{"formula": "zircon-type LuVO4", "sg": "I41/amd", "xc": "HSE06", "smallest HSE06 direct gap between the first and second conduction bands near the band edge (up to 5 eV) [eV]": 0.60}